First-principles data

We ran WC on a (10-10) film of Bi2PdSn3Sr3 (about 14 Å thick, orientation given in the ordered crystal's axes, with barium in place of the outermost strontium) and found that its work function φ is 2.60 eV.

We ran HLE16 on the (100) surface of Zn5S3Se2 (Imm2) (7.7 Å film) and found that its valence band maximum below the vacuum level is 7.65 eV.

We ran HSE06 on an yttrium atom occupying an indium lattice site in perovskite lanthanum indate (site fraction 1/8) and found that its substitutional energy is -4.96 eV.

We ran HSE06 on Al3As3InSb (11-20) (P3m1, trigonal) (slab thickness = 4.2 Å) and found that its ⟨d_NN⟩ is 2.454 Å, its distance between the top and bottom atomic planes of the slab is 2.868 Å and its shortest interatomic distance d_min is 2.394 Å.

When LaHfRh2 (P4/mmm) is calculated with PET-MAD-S 1.6 (machine-learned potential), the volume per atom is 19.6 Å³/atom.

We ran PBEsol on Fe2HfSi2 (010) (Pbcm, orthorhombic) (slab thickness = 3.5 Å) and found that its ⟨d_NN⟩ is 2.273 Å, its distance between the top and bottom atomic planes of the slab is 2.829 Å and its shortest interatomic distance d_min is 2.251 Å.

We ran HSE12s on CaNb2O6Sr (100) (I-42m, tetragonal) (slab thickness = 8.4 Å) and found that its theoretical band gap E_g is 0.00 eV.

When Mg substituting for Li (site 1 of 2) in Li3IrO4 (P-1) (1 in 18) is calculated with PBEsol, the theoretical occupied-unoccupied gap is 0.000 eV.

We ran PBEsol+DMFT on Co3Mo (Pmmn, orthorhombic) and found that its max. long-lived d moment (PM state) is 0.399 μB, its largest instantaneous d-shell moment m_inst is 1.770 μB and its mass enhancement factor is 1.603.

We ran r2SCAN on AlBaPdSr (11-20) (R3m, rhombohedral) (slab thickness = 4.4 Å) (remark: doubtful) and found that its DOS within ~0.2 eV of E_F is 0.777 states/eV per atom.

We ran r2SCAN+rVV10 on AgPdY2 (110) (P4/mmm, tetragonal) (slab thickness = 5.0 Å) and found that its DOS within ~0.2 eV of E_F is 0.932 states/eV per atom.

We ran PBEsol on an oxygen atom occupying a sulfur lattice site (site 5 of 6) in CdMg3S6Zn2 (R3m, rhombohedral) (site fraction 1/18) (remark: doubtful: it relaxed to a cell whose proportions differ from the given one's by over 8%) and found that its substitutional energy is -0.93 eV.

We ran RS-DDH on Si substituting for C in SrCO3 (Ama2) (1 in 6) and found that its theoretical maximum gap around the Fermi energy is 8.174 eV and its theoretical occupied-unoccupied gap is 8.174 eV.

We ran LDA on an indium atom occupying a magnesium lattice site in LaMgSn (P63/mmc, hexagonal) (site fraction 1/12) (remark: doubtful: it includes the strain energy of another functional's geometry) and found that its substitutional energy is 0.06 eV.

When the neutral silver self-interstitial in Ag7Sn (Fm-3m, cubic) (32-atom cell, Sn-rich growth conditions) is calculated with PBEsol, the E_f is 3.33 eV.

We ran r2SCAN on N2OZr2 (I4/mmm, tetragonal) and found that its volume per atom is 17.8 Å³/atom.